First-principles data

crystal, symmetry, system, theory, net magnetic moment μ [μB/atom]
Co2PdSc4Zn, "R-3m, No. 166", FM, GGA-PBEsol, 0.00
wolframite-type MoNiO4, "P2/c, No. 13", pressure: 20 GPa, HSE, 0.33
Fe2Sn2Y, "I4/mmm, No. 139", constrained to the YPd2Sn2 lattice, DFT-LDA, 0.90
CuMoO4, "P4/nbm, No. 125", -, r²SCAN, 0.17
FeNi5, Cmmm, on the lattice of FePd5, mBEEF, 1.20
Ni7Zr, "P-6m2, No. 187", -, r²SCAN, 0.30
AgCMnSc2, "P4/mmm, No. 123", +1.5% shear deformation between [001] and [110], GGA-PBEsol, 0.00
F7KMn2, "Cmmm, No. 65", -, TM, 0.80
CoCuRbTe2, "I-4m2, No. 119", constrained to the RbCuMnTe2 lattice, GGA-PBEsol, 0.43
BaRhSbO6, P-31c, -, MS0, 0.22
Al4Gd2PtSi2, "I4/mmm, No. 139", -, MS-B86bl, 1.59
DyLi2Pb, Fm-3m, on the lattice of DyPd2Pb, HSE, 1.02